DFT results

Calculations on CsTlZn2P2 (space group P-3m1) with MS-B86bl yield a calculated smallest direct gap of 1.088 eV.

With r2SCAN+rVV10, we obtain for Nb₂Co₃Al (space group P4/mmm, tetragonal) (under biaxial strain of +4.5% in the (110) plane) a density of states within about 0.2 eV of the Fermi level of 0.850 states/eV per atom.

With DFT (r2SCAN), we obtain for V6MnCo (space group Cmmm) (at 5 GPa) a longest distance from V to its first shell of neighbours of 2.939 Å and a change in volume of -2.127 %.

With TM, we obtain for ZrTi₂PdNi₃P₄ (space group Pm, monoclinic) a density of states within about 0.4 eV of the Fermi level of 0.437 states/eV per atom.

With DFT (LDA), we obtain for LuInS3 (space group Cmc21) (remark: doubtful: it includes the strain energy of another functional's geometry) a formation energy of -1.4 eV per atom.

With hybrid DFT (HSE06), we obtain for HfZr₂Ni₄Ge₄ (space group Immm, orthorhombic) (-0.5% [100] uniaxial strain) a volume of 15 Å³ per atom.

Calculations on Hf2Zr2SSe7 (space group P3m1) (+3% biaxial strain in the (0001) plane) with hybrid DFT (HSE06) yield a calculated band gap of 1.2 eV.

With DFT (r2SCAN), we obtain for Be₃Hg₃SeTe₅ (space group P3m1, trigonal) a shear modulus (Hill average) of 20.75 GPa, a Young's modulus (Hill average) of 54.53 GPa, an elastic constant C11 of 71.58 GPa, an elastic constant C12 of 32.43 GPa, an elastic constant C13 of 31.12 GPa and an elastic constant C33 of 115.3 GPa.